DFT results

Q: What does HSE06 give for MnGaSb2O6 in P1?
A: The computed band gap is 2.41 eV.

Task: estimate the r2SCAN result for As2CdCsFe in P4/nmm.
Answer: formation energy -0.36 eV/atom